First-principles data

- fragmentation of surface-bound SiCl3N(CH3)2 into surface-bound N(CH3)2 and SiCl3 on the silicon-terminated (10-11) face of MoSi2 in its hexagonal form: harmonic transition-state theory on RPBE//rev-vdW-DF2 (remark: the reactant is unbound in this method, so this means little) log10 of the forward rate constant in s⁻¹ at 200 °C -5.9, log10 of the forward rate constant in s⁻¹ at 300 °C -2.9, log10 of the forward rate constant in s⁻¹ at 400 °C -0.8
- bare Ir(111) slab, reacted HfI4 (split into HfI3 (on Ir) and I (on Ir)), coverage 0.98 per nm²: r2SCAN on r2SCAN+rVV10 geometries (remark: other products may be lower) electron work function (EWF) with adsorbate 4.51 eV
- oxygen at the coincidence-lattice interface of ruthenium (0001) with the titanium-terminated (111) face of TiN, one solute atom per 1.01 nm², matched at 16:13 surface cells, rotated by 13.9°, TiN strained by 0.3% and 0.3%: DFT-r2SCAN (remark: not checked against measurements; an idealized interface, with no sites tried inside the TiN; the conductor would break within itself first) free-surface segregation energy from an interstitial site in bulk Ru (negative if bound), solute on the Ru fracture surface -4.32 eV
- cubic diamond (C), Cl in an interstitial position (Cl_i), in the lowest form on its migration path: DFT-r2SCAN (remark: this method missed its lab check) relaxation volume ΔV_rel of the +1 charge state, Fermi energy at the valence band edge 18.5 Å3, V_rel (q = +1, EF = CBM) 19.3 Å3
- gaseous HfCl(OMe)2, name: chlorodimethoxohafnium: binary-encounter-Bethe (BEB) theory on Hartree-Fock orbitals with an ωB97M-V threshold (remark: not checked against measurements; Hartree-Fock's electronic state may differ from DFT's) total electron-impact ionization cross section at the peak 15.7 Å², E(σ_max) for electron-impact ionization 78 eV
- LiPdH (space group P4/mmm), r2SCAN structure: r2SCAN+SOC mean Fermi velocity vF 10.3 ×10⁵ m/s
- isolated K⁰–Zr⁰ atom pair, lowest electronic state found, classical scattering by the repulsive part of the potential, K striking Zr at rest, by laboratory energy: scalar-relativistic r2SCAN (remark: not checked against measurements) Sn at 143 eV 257 eV Å², Sn at 429 eV 454 eV Å², Sn at 1429 eV 760 eV Å², Sn at 4286 eV 1090 eV Å²
- Al-doped m-ZrO2 (P21/c, 12.5% cation substitution, charge-compensating vacancies at 3.12% of O sites, dopants sequentially filling neighboring cation planes normal to the polar-phase b axis), stress-free, Zr28Al4O62 cell: DFT-PBEsol (remark: not checked against measurements) shortest cell edge in the pseudocubic setting 5.111 Å, middle pseudocubic lattice parameter 5.146 Å, max(apc, bpc, cpc) 5.305 Å
- anosovite-type Ta3N5, Cu-on-Ta substitution (Cu_Ta), on the 8f site with 6 N neighbours at a mean 2.09 Å, with the pure elements as reservoirs: rev-vdW-DF2 with HSE06 band edges (remark: not checked against measurements) defect formation enthalpy with the Fermi energy at midgap 7.50 eV, stable charge state q at midgap EF 2 e
- the gas-phase dissociative ionization e⁻ + RuCl2(CO)4 → RuCl2(CO)3⁺ + CO + 2 e⁻: ωB97M-V//ωB97X-D3(BJ) (remark: not checked against measurements) minimum energy thermochemically required for the reaction at 0 K 10.48 eV
- the reaction Cu(Me-amd)* → Cu(CH3NC(CH3)NCH2)* + H* on Al-terminated θ-CuAl2(001), Me-amd: N,N'-dimethylacetamidinate: rev-vdW-DF2 (remark: this method puts whole depositions too far uphill) reaction energy for separately adsorbed reactants and products 0.19 eV
- InAs (F-43m) with O on 3.12% of the As sites (5.6×10²⁰ cm⁻³), periodic array of neutral dopants, at the undoped r2SCAN+rVV10 lattice, no spin-orbit coupling: LAK on r2SCAN geometries (remark: not checked against measurements; its carriers are neither clearly free nor bound) VBM energy of the doped crystal relative to the pristine VBM, after alignment at the host cores -0.059 eV, unfolded spectral weight of the valence band maximum 92 %, O contribution to the valence band maximum 0.9 %
- gaseous formic acid (HCOOH), C atom (bonded to H and 2 O), isolated molecule: RPBE ΔSCF on r2SCAN+rVV10 geometries EB(C 1s) (E_vac = 0, calibrated to one experimental line) 295.44 eV, C 1s binding energy shift relative to C bonded to 4 H in gas-phase CH4 4.59 eV
- GaN in the wurtzite structure, (0001) film at -2% biaxial strain, uniform polarization reversal through the layered hexagonal structure: DFT-r2SCAN Psp (half the switching charge along c) 142.0 μC/cm²
- β-Si3N4(0001) (NH2: 6.0 nm⁻², NH: 6.0 nm⁻²), band of the rock of NH2 bonded to Hf and Si (one mode per cell) at the reacting site after the step N-HfCl3* + NH3 → N-HfCl2(NH2)* + HCl (earlier: HfCl4 binds at N-H and loses Cl as HCl), 1.5 nm² cell: rev-vdW-DF2 (remark: such values missed their lab check in r2SCAN+rVV10; the product may have lower forms; less sure, as it couples to atoms that were held) harmonic vibrational wavenumber ν̃ 815 cm-1
- amorphous Hf2Si2O5N2, reaction Hf-N + NH3 → Hf-NH2 + H-N of one molecule with one Hf-N bond, at one 2.01 Å bond picked for a low transition state and for a low product, with the attacked Hf bonded to 4 O and 2 N, and the leaving N to 2 Si and 1 Hf at angles of 121° and 138° to the bond: PBE0-D3(BJ) on r2SCAN+rVV10 geometries (remark: a learned potential made the glass; the attacked bond doesn't fully break; a higher saddle may lie on the way) theoretical supercell bandgap at the Γ point in the transition state 5.18 eV
- amorphous In-Zn oxide (In:Zn = 1:3), O atom (bonded to 1 In and 3 Zn; 3.23 Å from the defect) at an O vacancy (charge 0; the missing O was bonded to 1 In and 3 Zn; nearest metals Zn at 1.7 Å, In at 1.9 Å, Zn at 2.1 Å, Zn at 2.4 Å and Zn at 3.2 Å): LAK on r2SCAN geometries (remark: such values missed their lab check; a learned potential made the glass; it may ionize in a larger cell; the sign means little, as η is near 1) ¹⁷O quadrupolar coupling constant C_Q 1.62 MHz
- MoOCl4* → MoCl4* + O* on Mo(321) precovered with 10.8 H/nm², 1.11 nm² cell: r2SCAN+rVV10//rev-vdW-DF2 (remark: the same calculation in rev-vdW-DF2 missed its lab check on clean surfaces' barriers; it may split as it lands; the barrier may be too high, as the path starts above the reactants' lowest state; the layer rearranges into a higher form than its reference, and a lower one may exist; further bonds break past the saddle) transition-state energy relative to the adsorbed reactant 0.39 eV
- reaction Rh(acac)3* → Rh(CH3C(O)CHC(CH2)O)(acac)2* + H* on Rh(111) precovered with 7.6 H per nm², 1.57 nm² cell, acac: acetylacetonate: rev-vdW-DF2 (remark: this method missed its lab check on clean surfaces' barriers) transition-state energy relative to the adsorbed reactant 0.58 eV, transition-state destabilization relative to the clean surface, both energies referenced to the gas (positive = less stable) 0.41 eV
- (111) surface of silicon with one H atop every top-layer Si atom, etch step H2O2(g) → H2O (near the surface, with no covalent bond to it) + O (on its neighbour Si and the site's own Si), with the surface's Si-Si (the named bond) parted (the first reaction of H2O2 near the Si-Si back bond of (*Si)2Si(OH)2; once the site has reacted with 1 H2O), 1.15 nm² cell: HSE06-D3(BJ)//r2SCAN+rVV10 with a ωB97M-V cluster correction (remark: r2SCAN+rVV10 missed its lab check on barriers; another bond may react more easily) activation energy Ea, referenced to the adsorbed state 1.06 eV, ETS relative to the separated reactants 0.58 eV, activation energy of the reverse reaction 6.25 eV
- bare Cu(111), ordered monolayer of the amine C18H39N (R-NH2 → RNH2*, R = octadecyl), 5.21 molecules per nm², 2 per cell: rev-vdW-DF2 (remark: this kind of calculation missed its lab check; such tilts were far too large) average angle between the molecular tails and the surface normal 25 °
- CH3CHC* ⟶ CH2CHC* + H* at the Si-terminated (011) facet of IrSi (lattice constants b < a < c): r2SCAN+rVV10//rev-vdW-DF2 (remark: the same calculation in rev-vdW-DF2 missed its lab check) transition-state energy relative to the adsorbed reactant 1.03 eV
- CH3 adsorbed on the hydroxylated anatase TiO2 (001) surface (4.7 terminal OH nm⁻²), coverage 0.78 per nm², intact: r2SCAN+rVV10 (remark: a self-trapped state could be lower; the gap nearly closes, so it's sensitive to the cell and method; the real surface's reconstruction is left out) surface deformation energy 1.26 eV, E(adsorbate in adsorbed geometry) − E(relaxed free adsorbate) 0.29 eV, interaction energy between the distorted adsorbate and distorted surface -2.83 eV, nonlocal vdW term of the adsorption energy -0.14 eV, adsorption ΔZPE 0.25 eV, highest adsorbate harmonic frequency 3140 cm-1
- slab model of the monoclinic ZrO2 (011) surface (P21/c, free-standing, 8 cation layers), with 3 HCl taken up on each face per 38 Å² cell: PBEsol on r2SCAN+rVV10 geometries (remark: not checked against measurements) surface energy (mean of both faces, relative to the crystal and free HCl at 0 K) -0.34 J/m², energy above the monoclinic bulk (space group P21/c), with HCl referenced to the free molecule at 0 K -100.8 meV per cation, adsorption energy per HCl relative to the bare film (negative if favorable) -1.445 eV